V_O near the interface of amorphous Al2O3 deposited on monolayer MoS2, at a depth of 1.5 Å in amorphous Al2O3 from interface 1; HSE06+D3(BJ) (remark: one site in one model; shallow levels aren't counted; includes a wider rearrangement of the stack; a lower structure may be missing); stable charge state q for all Fermi levels in the gap of the MoS2 monolayer 2 e